{"compound": "Y3Cu", "space_group": "Immm", "method": "r2SCAN", "worst-axis resistivity scaling figure of merit ρ_0 × λ [×10⁻¹⁶ Ω m²]": 26.9}
{"compound": "CrSnV3Te8", "space_group": "R3m", "method": "r2SCAN+rVV10", "absolute local spin moment on Cr including SOC [μ_B]": 3.19, "absolute local spin moment on V including SOC [μ_B]": 2.01, "absolute local spin moment on Te including SOC [μ_B]": 0.13, "total spin moment M_spin with spin–orbit coupling (SOC) [μB per formula unit]": 8.85}
{"compound": "NiPd3Al4", "space_group": "P4/mmm", "method": "r2SCAN", "width of the photon-energy range with hyperbolic dispersion [eV]": 0.00, "avg. Im ε_inter for λ from 800 to 2500 nm": 5.7}
{"compound": "Ti5Sn2C3", "space_group": "R-3m", "method": "r2SCAN", "real part of the dielectric function at 633 nm": 4.6, "imaginary part of the dielectric constant at a wavelength of 633 nm": 17}
{"compound": "FeSbF4", "space_group": "C2/m", "method": "r2SCAN+U", "total magnetic moment per atom [μ_B/atom]": 0.00}
{"compound": "ScHf3Co2", "space_group": "Pmc2_1", "method": "r2SCAN", "abs. cross section per particle volume (small sphere in water, 400–700 nm) [μm²/μm³]": 11, "abs. cross section per particle volume (small sphere in water, 700–1350 nm) [μm²/μm³]": 4.9}
{"compound": "Li2NpSn3Se6", "space_group": "C2/m", "method": "r2SCAN+rVV10", "electron density-of-states effective mass [m_e]": 6.6, "N_C (300 K) [cm⁻³]": 4.3e+20, "energy offset of the next same-spin conduction band [eV]": 0.00, "hole eff. mass [m_e]": 0.63, "DOS effective mass m*_DOS (holes) [m_e]": 0.92, "effective density of states in the valence band at room temperature [cm⁻³]": 2.2e+19}
{"compound": "BaInF5", "space_group": "P2_1/c", "method": "r2SCAN", "number of electrons in occupied 2p states per F atom": 5.7, "band center ε_2p − E_VBM of occupied F states [eV]": -1.09}
{"compound": "NaNd2RuO6", "space_group": "P2_1/c", "method": "r2SCAN", "stiffness coefficient c11 [GPa]": 198, "stiffness coefficient c12 [GPa]": 103, "stiffness coefficient c13 [GPa]": 75.6, "stiffness coefficient c22 [GPa]": 206, "stiffness coefficient c23 [GPa]": 89.2, "stiffness coefficient c33 [GPa]": 197}
{"compound": "KLiSr2I6", "space_group": "R3", "method": "r2SCAN+rVV10", "computed min. direct gap [eV]": 4.70, "computed band gap with SOC [eV]": 4.40}
{"compound": "Y2NiIrIn4", "space_group": "Amm2", "method": "r2SCAN", "unscreened free-carrier plasma energy ħω_p [eV]": 3.80, "smallest principal value of unscreened ħω_p [eV]": 3.29, "lowest plasmon excitation energy [eV]": 12.76, "solar absorptance at zero transmittance [%]": 45, "fraction of daylight transmitted by a 10-nm-thick film [%]": 26, "width of the photon-energy range with hyperbolic dispersion [eV]": 0.00}
{"compound": "Ca4H5Si3B5O20", "space_group": "P1", "method": "r2SCAN shifted to the HSE06 gap", "direct absorption onset at α = 1 μm⁻¹ [eV]": 8.05, "computed absorption onset energy minus bandgap [eV]": 0.60, "direct absorption onset at α = 10 μm⁻¹ [eV]": 8.97, "α_dir(589 nm) [per μm]": 0.00, "maximum theoretical PV efficiency for a 0.5-micrometer-thick absorber (direct absorption only) [%]": 0.0}